At the MACE-MPA-0 (machine-learned potential) level, L12 Pt<sub>3</sub>Ti ((001) in-plane biaxial strain of +2.4%) shows a lowest optical-branch frequency at the BZ center (negative for an imaginary mode) of 100.8 cm⁻¹.